First-principles data

- near-interface C_O plus H in an a-HfO2/a-InGa3Zn2O8 stack, d_int = 1.9 Å (in a-InGa3Zn2O8, from interface #1): r2SCAN (remark: one site in one model; shallow levels aren't counted; the passivant doesn't stay bonded at the defect; includes a wider rearrangement of the stack) Fermi-level-independent charge state in the band gap of amorphous InGa3Zn2O8 7 e
- indium interstitial close to the amorphous Al2O3/amorphous InGa3Zn2O8 interface, 1.0 Å into the amorphous Al2O3 from interface 1, bonded to 4 O at charge +3: r2SCAN (remark: one site in one model; shallow levels aren't counted; includes a wider rearrangement of the stack; the defect moves or rebonds away from this site) Fermi-level-independent charge state in the band gap of amorphous InGa3Zn2O8 3 e